Simulation summary

DFT (r2SCAN) run on Li2Mg2NiRhIn2 (#115) finished: average QTAIM atomic volume of Li = 3.4 Å3, average QTAIM atomic volume of Mg = 6.6 Å3, average QTAIM atomic volume of Ni = 23.9 Å3, average QTAIM atomic volume of Rh = 30.4 Å3, average QTAIM atomic volume of In = 26.6 Å3
DFT (r2SCAN) run on CaY2Zn (#123) finished: DOS(EF) = 0.53 per eV per atom
r2SCAN+U run on Tm2MoSbO8 (Cmmm) finished: hole mass parallel to the c-axis = 2.0 m₀, b-axis hole effective mass = 2.4 m₀, a-axis hole effective mass = 2.6 m₀
r2SCAN+rVV10 run on K2SnP2 (#72) finished: average QTAIM atomic volume of K = 23.8 Å3, average QTAIM atomic volume of Sn = 21.1 Å3, average QTAIM atomic volume of P = 42.8 Å3